InGaZnO<sub>4</sub> in the amorphous phase, O atom (bonded to 2 In, 1 Ga and 1 Zn; 3.75 Å from the defect) at an O vacancy holding one H (charge +1; as H on metal; the missing O was bonded to 1 In, 1 Ga and 1 Zn; nearest metals In at 1.9 Å, Ga at 2.3 Å, Zn at 2.4 Å, In at 2.8 Å and In at 3.4 Å)
functional: r²SCAN
remark: not checked against measurements; a learned potential made the glass; without the cell's charged background, about 0.2 eV higher per unit of positive charge; with the core hole its sign may differ
initial-state ΔBE(O 1s) vs. the O mean in the defect-free film: 0.60 eV
O 1s binding energy shift in the initial-state approximation, relative to the same atom without the defect: 0.41 eV